Computed values

[r2SCAN+D3(BJ)-ATM] La2Hf2O7 [C2/m]: highest zone-centre vibration of the computed cell = 801.9 cm⁻¹
[HISS] Ag3InCu2Sn2 [Amm2] (remark: doubtful: it relaxed to a cell whose proportions differ from the given one's by over 8%): volume = 18.6 Å³/atom
[PBEsol+D3] Zn₂MgN₂ [P3̄m1, No. 164], (0001)-plane biaxial strain: +1%: volume = 10.7 Å³/atom
[HSE06] NaLaTi2O6 [R3]: formation energy = -3.17 eV/atom